First-principles data

Calculations on ordered LiSn0.75Ge0.25NO in P1 with PBEsol yield a directional harmonic mean hole mass ⟨1/mh*⟩⁻¹ of 0.816 mₑ and a mixing enthalpy with respect to Pca21 LiSnNO and Pca21 LiGeNO of 4.605 meV per atom.
Calculations on an ultrathin sheet of ordered Sn0.5Ge0.5Se in P21/m (layer count 1) with rev-vdW-DF2 yield a directional harmonic mean hole mass ⟨1/mh*⟩⁻¹ of 0.243 mₑ.